Simulation summary

r2SCAN meta-GGA predicts that LaPdAuGa2 (P4/nmm) has an imaginary part of the dielectric constant due to interband transitions at 0.5 eV of 74, an imaginary part of the dielectric constant due to interband transitions at 0.75 eV of 78, an imaginary part of the dielectric constant due to interband transitions at 1 eV of 41, an imaginary part of the dielectric constant due to interband transitions at 1.25 eV of 28, an imaginary part of the dielectric constant due to interband transitions at 1.5 eV of 20 and an imaginary part of the dielectric constant due to interband transitions at 2 eV of 16.
r2SCAN meta-GGA gives Li$_{5}$Tl$_{2}$ (R$\bar{3}$m, #166) a wavelength at the reflectance minimum of 440 nm and a R$_{min}$ at the reflectivity dip of 32 %.
HSE06 hybrid DFT gives Tl$_{3}$TmSc$_{2}$Te$_{6}$ (C2/m, #12) (remark: 4f levels left out) a theoretical E$_{gap}$ of 0.67 eV.
r2SCAN meta-GGA predicts that SrCa$_{2}$IrO$_{5}$ (Immm, #71) has an average QTAIM atomic volume of Sr of 17.5 Å³, an average QTAIM atomic volume of Ca of 11.7 Å³, an average QTAIM atomic volume of Ir of 11.5 Å³ and an average QTAIM atomic volume of O of 13.8 Å³.
r2SCAN+U gives TlFePaO$_{5}$ (P$\bar{1}$, #2) a minimum Fe–O interatomic distance of 1.86 Å, a minimum Pa–O interatomic distance of 2.09 Å and a minimum Tl–O interatomic distance of 2.35 Å.
r2SCAN+U predicts that K$_{2}$CuPu$_{3}$O$_{12}$ (P$\bar{1}$, #2) has an opposite-spin valence band edge below the VBM of 0.39 eV and a width of the fully spin-polarized energy window above the CBM of 0.27 eV.
r2SCAN+U+rVV10 shifted to the HSE06 gap gives ZnCoCl4 (C2221) a n$_{a}$(589 nm) of 1.78, a n$_{b}$(589 nm) of 1.78 and an index of refraction along c at a wavelength of 589 nm of 1.80.
r2SCAN+rVV10 predicts that C$_{11}$H$_{11}$Cl$_{4}$N$_{3}$OPd (P$\bar{1}$, #2) has a m$_{e}$* at 11° from [011] of 3.1 m_e, a m$_{e}$* at 22° from [110] of 4.7 m_e and a m$_{e}$* at 21° from [1$\bar{1}$1] of 18 m_e.
r2SCAN meta-GGA predicts that TbAl$_{2}$Si$_{2}$ (P$\bar{3}$m1, #164) has a V$_{zz}$(Al) of -0.20 ×10²¹ V/m², a η of the EFG at Al of 0.00, an Al quadrupolar coupling constant C$_{Q}$ (absolute value) of 0.703 MHz, a max. NQR freq. (Al) of 0.211 MHz, a V$_{zz}$(Si) of -0.51 ×10²¹ V/m² and a η of the EFG at Si of 0.00.
r2SCAN meta-GGA gives Zr$_{6}$IrAu (I4/mmm, #139) a per-atom electron population of the occupied Zr(4d) states of 3.1, an occupied Zr 4d band centre relative to E$_{F}$ of -1.63 eV, a per-atom electron population of the occupied Ir(5d) states of 8.0, an occupied Ir 5d band centre relative to E$_{F}$ of -3.07 eV, a per-atom electron population of the occupied Au(5d) states of 9.5 and an occupied Au 5d band centre relative to E$_{F}$ of -5.70 eV.
r2SCAN meta-GGA predicts that Ni2PdGa2 (P4/mbm) has a V$_{zz}$(Ni) of -0.57 ×10²¹ V/m², a η of the EFG at Ni of 0.97, a Ni quadrupolar coupling constant C$_{Q}$ (absolute value) of 2.24 MHz, a max. NQR freq. (Ni) of 1.28 MHz, a V$_{zz}$(Pd) of -3.53 ×10²¹ V/m² and a η of the EFG at Pd of 0.00.
r2SCAN+rVV10 gives SrTeSe3 (Pnma) an energy separation between the two highest valence bands of 0.02 eV.